| crystal | case | functional | remark | reaction energy of the ligand's uptake [eV] |
|---|---|---|---|---|
| clean surface of amorphous HfO₂ | reaction Hf(acac)* + Hacac(g) → Hf(acac)2* + H* (on O) at a top Hf atom (originally bonded to 5 O), 1.19 nm^2 surface supercell | ωB97M-V//r²SCAN+rVV10 | not checked against measurements; a state may be metastable; crowded by its periodic images; one patch of a glass that a learned potential made | -1.78 |
| clean (0001) facet of α-Al₂O₃ | reaction Al* + Hdmae(g) → Al(dmae)* + H* (on O) (dmae = 2-dimethylaminoethoxide) at a top Al atom (originally bonded to 3 O), 1.37 nm^2 surface supercell | r²SCAN+rVV10 | not checked against measurements | -3.55 |